Calculated properties

At the rigid-ion Morse (force field) level, SnSiO4 in P2 (-1.5% uniaxial strain along [010]) shows an energy relative to the unstrained cell of 0.317 meV/atom and a uniaxial stress, positive in tension of -0.418 GPa. According to vdW-DF-C09, rhombohedral ScLaB2O6 in No. 148 ([11-20] axis strained uniaxially by -0.75%) has an energy relative to the unstrained cell of 0.065 meV/atom and a uniaxial stress, positive in tension of -1.052 GPa. At the rigid-ion Morse (force field) level, tetragonal Ti2SrBaO6 in No. 123 (+1.5% biaxial (100) strain at constant perpendicular cell length) shows an energy relative to the unstrained cell of 6.052 meV/atom and a mean in-plane stress, positive in tension of 4.986 GPa. According to PET-OMat-S (machine-learned potential), tetragonal GaPSe4 in No. 82 (biaxial ε_∥ = -1.2%, (001) plane) has an energy relative to the unstrained cell of 0.305 meV/atom and a mean in-plane stress, positive in tension of -0.146 GPa. According to PET-OMAD-S (machine-learned potential), rhombohedral ordered Sn0.5Si0.5C in No. 160 (biaxial ε_∥ = +2.4%, (0001) plane) has an energy relative to the unstrained cell of 16.29 meV/atom and a mean in-plane stress, positive in tension of 7.893 GPa. At the PET-OMat-S (machine-learned potential) level, hexagonal Sn6Mn6Hf in No. 191 (biaxial ε_∥ = -0.75%, (0001) plane) shows an energy relative to the unstrained cell of 1.438 meV/atom and a mean in-plane stress, positive in tension of -1.780 GPa. According to PBE+D3(BJ), hexagonal GaTlSeTe in No. 187 (biaxial ε_∥ = -3%, (0001) plane) has an energy relative to the unstrained cell of 13.13 meV/atom and a mean in-plane stress, positive in tension of -2.319 GPa. At the SevenNet-0 (machine-learned potential) level, trigonal Hf3SnO8 in No. 156 (biaxial ε_∥ = +0.8%, (0001) plane) shows an energy relative to the unstrained cell of 0.950 meV/atom and a mean in-plane stress, positive in tension of 0.630 GPa. At the PET-OMat-S (machine-learned potential) level, cubic CeO2 ([111] axis strained uniaxially by +3%) shows an energy relative to the unstrained cell of 4.724 meV/atom and a uniaxial stress, positive in tension of 3.630 GPa. According to MACE-MPA-0 (machine-learned potential), tetragonal AlFeLa2O6 in No. 87 (biaxial ε_∥ = +3%, (110) plane) has an energy relative to the unstrained cell of 18.10 meV/atom and a mean in-plane stress, positive in tension of 8.084 GPa. At the PET-MAD-S 1.6 (machine-learned potential) level, hexagonal Mo3TiN4 in No. 187 (biaxial ε_∥ = +1%, (11-20) plane) shows an energy relative to the unstrained cell of 3.359 meV/atom and a mean in-plane stress, positive in tension of 5.360 GPa. According to PET-OMat-S+D3(BJ) (machine-learned potential), rhombohedral AlGaAsSb in No. 160 (strained +2.25% in shear between [0001] and [1-100]) has an energy relative to the unstrained cell of 1.075 meV/atom and a shear stress of 0.602 GPa.